Calculated properties

| compound | symmetry | functional | net magnetization [Bohr magnetons per atom] |
|---|---|---|---|
| CsTh3As4 | R-3m | PBE | 0.00 |